Computed values

[DFT (r2SCAN)] CaPd9Hg2 in R-3m, (0001) surface plane, alternate slab termination: surface energy = 1.03 J/m2
[DFT (r2SCAN)] CuTcO4 in Cmcm: density = 4.79 g/cm³, energy above competing phases = -19 meV/atom, cohesive energy = 4.87 eV/atom
[DFT (r2SCAN)] CsLaTa2O7 in Pmc2_1: formation energy = -3.22 eV/atom
[DFT (PBEsol)] Ta20N19 in R-3m, compare: mixture: volume in PBEsol = 10.82 Å³ per atom, formation energy in PBEsol = -1.293 eV per atom
[HSE06+D3] La2TeS2 in Pnma: computed band gap = 0.51 eV
[evGW0 from r²SCAN] arsenolite (As4O6) in Fd-3m: least direct gap by evGW0 = 6.95 eV [experiment: band gap = 4.0 eV (senarmontite type)]
[DFT (r2SCAN)] Ta16S31 in R3m: magnetic moment = 0.00 μB/atom
[DFT (r2SCAN)] Zr8Rh7Bi8 in P-42m: magnetic moment = 0.00 μB/atom